Calculated properties

formula & system & theory & remark & BDE at 0 K [eV] \\
\hline
gas-phase AgCl(N$_{2}$) fragmenting into Ag(N$_{2}$) and atomic chlorine & - & PBE0-D3(BJ)//ωB97X-D3(BJ) & not checked against measurements; a ligand is only loosely held, with no true bond & 3.63 \\
gas-phase dissociation Ga(allyl)Me → Ga(allyl) + CH3 & - & CCSD(T)//ωB97X-D3(BJ) & not checked against measurements & 1.17 \\
gas-phase dissociation ZnCl(Me-amd) → ZnCl + Me-amd & Me-amd: N,N'-dimethylacetamidinato & B2GP-PLYP-D3(BJ)//ωB97X-D3(BJ) & not checked against measurements & 3.83 \\
gas-phase dissociation Ta(NtBu)H2 → TaH2 + NtBu & - & ωB97M-V//ωB97X-D3(BJ) & not checked against measurements; a ground state's spin is unsure & 6.30 \\